When the (11-20) surface of ScInN2 (space group P3m1) (3.6 Å film) is calculated with B3LYP+D3(BJ)-ATM, the calculated bandgap is 2.79 eV.